D022 Al3Hf(112) with a flat, clean surface (surface cell area 116 Å²) was studied in r²SCAN + Boltzmann transport (remark: this method missed its lab check on pure metals), where its diffuseness 1 - p of electron scattering (share of drift momentum lost, 0 if specular) equals 0.705, its added resistivity times thickness per surface of a thick film (averaged over current directions) equals 18.68 μΩ cm nm, its added resistivity times thickness per surface of a thick film (current along [11-1]) equals 20.45 μΩ cm nm, its added resistivity times thickness per surface of a thick film (current along [1-10]) equals 16.84 μΩ cm nm, its diffuseness 1 - p of electron scattering (share of drift momentum lost, 0 if specular) (before relaxation) equals 0.701 and its added resistivity times thickness per surface of a thick film (if it were fully diffuse) equals 26.51 μΩ cm nm.
Within r²SCAN + Boltzmann transport, Ti adatom on fcc Al(111), one per surface cell (surface cell area 111 Å²) (remark: this method missed its lab check) is found to have a diffuseness 1 - p of electron scattering (share of drift momentum lost, 0 if specular) of 0.701, an added resistivity times thickness per surface of a thick film of 6.64 μΩ cm nm, a diffuse-scattering cross-section per defect of 24.8 Å² and a rise in resistivity times thickness over the clean surface's, scaled to one defect per nm² of 2.35 μΩ cm nm.
hcp Ru(10-10) with an ordered adlayer of one H atom per primitive surface cell (cut with its top layer 0.78 Å above the next, primitive surface cell) was studied in r²SCAN + Boltzmann transport (remark: this method missed its lab check; the layer's order was imposed; the layer has no moiré or disorder to scatter from), where its diffuseness 1 - p of electron scattering (share of drift momentum lost, 0 if specular) equals 0.356, its added resistivity times thickness per surface of a thick film (averaged over current directions) equals 2.41 μΩ cm nm, its added resistivity times thickness per surface of a thick film (current along [1-210]) equals 2.68 μΩ cm nm and its added resistivity times thickness per surface of a thick film (current along [0001]) equals 2.14 μΩ cm nm.
Within LAK + Boltzmann transport, Pnma Rh2Si(010) under a thin melt-quenched TiN layer (film areal density 45×10¹⁴ cm⁻², averaged over 2 structural models, A = 80 Å²) (remark: the same calculation in r2SCAN missed its lab check on pure metals; a learned potential made the layer; so thin a layer can crystallize, which makes the result depend on the cell; a wider cell would probably scatter more) is found to have a diffuseness 1 - p of electron scattering (share of drift momentum lost, 0 if specular) of 0.693, an added resistivity times thickness per surface of a thick film (averaged over current directions) of 16.60 μΩ cm nm, an added resistivity times thickness per surface of a thick film (current along [100]) of 22.28 μΩ cm nm and an added resistivity times thickness per surface of a thick film (current along [001]) of 10.91 μΩ cm nm.